Computed values

HSE03 predicts that SrCu2Se4 (I41/a) has a calculated energy band gap of 0.00 eV. PET-OMAD-S (machine-learned potential) predicts that Hf<sub>2</sub>TiPd<sub>4</sub>As<sub>4</sub> (No. 6) has a Hill shear modulus of 53.97 GPa, a Hill Young's modulus E<sub>H</sub> of 143.0 GPa, a Poisson's ratio ν<sub>H</sub> in the Hill approximation of 0.325, a longitudinal sound velocity v<sub>l</sub> (polycrystalline) of 4.572 km s⁻¹, a polycrystalline transverse sound velocity of 2.328 km s⁻¹ and a θ<sub>D</sub> from elastic constants of 301.2 K. PET-OMat-S (machine-learned potential) gives In<sub>3</sub>Ga<sub>2</sub>N<sub>4</sub>As (No. 119) a Hill shear modulus of 27.01 GPa, a Hill Young's modulus E<sub>H</sub> of 74.70 GPa, an elastic modulus C<sub>11</sub> of 166.3 GPa, an elastic modulus C<sub>12</sub> of 63.96 GPa, an elastic modulus C<sub>13</sub> of 90.06 GPa and an elastic modulus C<sub>33</sub> of 135.3 GPa. WC+SOC predicts that NbV<sub>2</sub>Ge<sub>2</sub>Si<sub>4</sub> (No. 42) has a density of states N(E) averaged over approximately E<sub>F</sub> ± 0.2 eV of 0.395 states/eV per atom. EAM (force field) predicts that Ta<sub>4</sub>Au (No. 69) (remark: doubtful: it relaxed to a cell whose proportions differ from the given one's by over 8%) has a mean atomic volume of 18.2 Å^3/atom. BLYP gives Zr3MnAl3Si2 (P-62m) a mean atomic volume of 17.4 Å^3/atom. LDA gives PbSiCl6 (Fm-3m) (remark: doubtful) a harmonic average of the effective mass of holes over crystal directions of 1.355 mₑ. PBEsol gives Hf<sub>3</sub>Ge<sub>2</sub>SiN<sub>8</sub> (No. 160) a mean atomic volume of 11.3 Å^3/atom. rVV10 gives CI3F (Pnma) (on the lattice of CBr3F) (remark: doubtful) a harmonic average of the effective mass of holes over crystal directions of 0.673 mₑ. LDA gives hcp Gd a calculated energy band gap of 0.00 eV. When it is measured, the band gap is 0 eV (α, a metal, no gap). SCAN gives ReNiSn (No. 215) (pressure: 20 GPa) a net spin moment of 0.14 μB/atom. r2SCAN gives TbCuAs<sub>2</sub> (No. 129) (under biaxial strain of +0.75% in the (001) plane) a net spin moment of 1.52 μB/atom. PET-OMAD-S (machine-learned potential) gives ordered Sr<sub>0.5</sub>Ca<sub>0.5</sub>N<sub>2</sub> (No. 5) (pressure: 8 GPa) a mean atomic volume of 12.5 Å^3/atom. r2SCAN predicts that Cu<sub>4</sub>Sn (No. 166) has a density of states N(E) averaged over approximately E<sub>F</sub> ± 0.2 eV of 0.273 states/eV per atom, a Hill shear modulus of 22.86 GPa, a Hill Young's modulus E<sub>H</sub> of 64.02 GPa, an elastic modulus C<sub>11</sub> of 123.2 GPa, an elastic modulus C<sub>12</sub> of 90.11 GPa and an elastic modulus C<sub>13</sub> of 97.79 GPa. PBEsol gives Sr<sub>3</sub>Ta<sub>2</sub>ZrO<sub>9</sub> (No. 164) a density of states N(E) averaged over approximately E<sub>F</sub> ± 0.4 eV of 0.203 states/eV per atom, a Hill shear modulus of 81.99 GPa, a Hill Young's modulus E<sub>H</sub> of 214.4 GPa, an elastic modulus C<sub>11</sub> of 289.2 GPa, an elastic modulus C<sub>12</sub> of 119.6 GPa and an elastic modulus C<sub>13</sub> of 148.1 GPa. revTPSS predicts that ordered Ba<sub>0.5</sub>Sr<sub>0.5</sub>CoO<sub>3</sub> (No. 123) (starting from the P4/mmm structure) (remark: doubtful: it includes the strain energy of another functional's geometry) has a ΔH<sub>f</sub> of -1.70 eV atom⁻¹.